Simulation summary

With HSE06 on r2SCAN+rVV10 geometries, we obtain for an unsupported (101) nanosheet comprising 4 cationic layers of orthorhombic Pca21-Hf$_{0.5}$Zr$_{0.5}$O$_2$ (polar along c, Hf and Zr ordered in alternate layers, positive face carrying 1 extra OH⁻ and negative face 1 extra H⁺ per 37 Å²) (remark: not checked against measurements; sensitive to the arrangement of H; the k-mesh can miss a band edge) an electron affinity E$_{vac}$ − E$_C$ (bulk E$_C$, surface with positive bound polarization charge) of 1.46 eV and an EA (bulk band edge, negative polar face) of 1.60 eV.
With r2SCAN+rVV10, we obtain for a free-standing (110) film of 4 cation layers cut from α-PbO2-type (Pbcn) GeO2 (indexed on a 4.3 × 5.3 × 4.8 Å cell, with 2 HF taken up on each face per 33 Å² cell) (remark: not checked against measurements; sensitive to the arrangement of H; the k-mesh can miss a band edge) an average bulk-based EA of the two surfaces of 5.82 eV.
Calculations on a free-standing (001) film of 6 cation layers cut from polar orthorhombic (Pca21) ZrO2 (polar axis c, with 1 HCl taken up on each face per 27 Å² cell, faces named by its polarization as cut) with r2SCAN+rVV10 (remark: not checked against measurements; the film left that phase as it relaxed, and what it became depends on the search; sensitive to the arrangement of H; the k-mesh can miss a band edge) yield an electron affinity E$_{vac}$ − E$_C$ on the side with positive bound polarization charge of 4.16 eV.
With r2SCAN+rVV10, we obtain for a free-standing (101) film of 6 cation layers cut from rutile (P42/mnm) TiO2 (2×1 cell, with 1 × (O replaced by 2 Cl) on each face per 50 Å² cell) (remark: not checked against measurements; the k-mesh can miss a band edge) an average bulk-based EA of the two surfaces of 5.89 eV.